Computed values

Compound, System, Functional, Remark, Result
"Si(110), with one H on each top Si atom", "etch step (*Si)(*SiH)2SiF + H2O(g) → (*SiH)2SiF(OH) + *SiH (H2O breaking the Si-Si back bond), 1.25 nm² cell", r2SCAN+rVV10, not checked against measurements, adsorption energy before reaction (negative if bound) -0.24 eV; reaction energy (from the separated reactants to the product) -0.59 eV
α-quartz SiO2(0001) with 9.7 geminal silanols per nm², "etch step (*O)2SiF2 + FNO(g) → (*O)SiF3 + *ONO (FNO breaking the Si-O back bond), 1.44 nm² cell", HSE06-D3(BJ)//r2SCAN+rVV10 with a CCSD(T) cluster correction, not checked against measurements, adsorption energy before reaction (negative if bound) -0.35 eV; reaction energy (from the separated reactants to the product) 0.51 eV
β-Si₃N₄(0001) (clean surface), "etch step HCl(g) → Cl (on 1 Si) + H (on 1 N) (HCl splitting its H-Cl bond, starting over Si and N), cell area 1.50 nm²", RPBE//r2SCAN+rVV10, "not checked against measurements; the surface is metastable, as it has a lower form", adsorption energy before reaction (negative if bound) -0.19 eV; reaction energy (from the separated reactants to the product) -2.89 eV
Cl-covered Si(001)-2×1, "reaction P(SiH3)3(g) + Cl* → P(SiH3)2* + SiH3Cl(g) (exchange with a surface group; the two bonds swap partners) at a surface Ge atom next to Si, 2.36 nm² cell", ωB97M-V//r2SCAN+rVV10, not checked against measurements, "adsorption energy before reaction (negative if bound) -0.39 eV; reaction energy (from the separated reactants to the separated products) -0.42 eV; reaction energy (from the separated reactants to the adsorbed products, before desorption) -0.32 eV"